NiMoP (210) (Pnma) by PET-MAD (on structures that it relaxed, not DFT) -> energy barrier for dissociating gaseous CO on the surface from a machine learning force field (MLFF), with structures optimised by the same model 1.25 eV, activation energy for CO* dissociation (ML potential energies and geometries) 2.98 eV